{"formula": "non-crystalline InGaZnO4", "case": "Zn atom (bonded to 4 O; 3.16 Å from the defect) at interstitial H (charge -1; as a hydroxyl; nearest metals Zn at 2.4 Å, Ga at 2.5 Å, Ga at 2.5 Å, In at 2.7 Å and Zn at 3.2 Å)", "xc": "HSE06 on r²SCAN geometries", "remark": "such values missed their lab check; a learned potential made the glass; metals trap two of the electrons, and in HSE06 such forms are almost never as stable as charge +1; includes a lasting rearrangement of the glass", "C_Q(⁶⁷Zn) [MHz]": -34.7}